* Mo (molybdenum) (space group Im3̄m, #229), (100) cleavage through a layer of substitutional In on Mo sites, In coverage 2.52 atoms nm⁻² or 1 per 4 primitive 1×1 cells, no net cell charge, cleavage through a 1.58 Å interlayer gap: r²SCAN (remark: this method missed its lab check; r2SCAN probably overstates the clean faces' magnetism) change in relaxed work of separation per In atom (bulk-to-surface segregation energy, negative if embrittling) -2.95 eV, relative change in relaxed cleavage energy compared with the pristine crystal -17.5 %